[MACE-MPA-0 (machine-learned potential)] NbTaK2O6 [Fm-3m, No. 225], 1 + 1 superlattice: volume = 13 Å^3/atom